Within r2SCAN+U, Fe<sub>4</sub>Mn<sub>5</sub>O<sub>12</sub> (P-1) is found to have a ΔE<sub>f</sub> of -1.90 eV per atom.

ScIn3S6 (R-3) was studied in r2SCAN+rVV10, where its ΔE<sub>f</sub> equals -1.11 eV per atom.

AlCdSbTe (Pmn2<sub>1</sub>) was studied in r2SCAN+rVV10, where its ΔE<sub>f</sub> equals -0.37 eV per atom.

Zr<sub>3</sub>MgN (Pm-3m) was studied in DFT-r2SCAN, where its ΔE<sub>f</sub> equals -0.80 eV per atom.